Simulation summary

[r2SCAN on r2SCAN+rVV10 geometries] fluorinated monoclinic HfO2(001) surface with 7.6 bridging F atoms per nm², surface Hf atom (bonded to 4 O and 2 F, and to C of the adsorbate; 1.1 Å below the adsorbate-free surface's top heavy atom) beside intact adsorbed CO, coverage = 0.95/nm2 (remark: one of several forms of this termination; the surface is metastable, as it has a lower form): ground-state QTAIM charge of Hf = 2.64 e, Hf Bader charge (core-hole state, incl. hole charge) = 2.81 e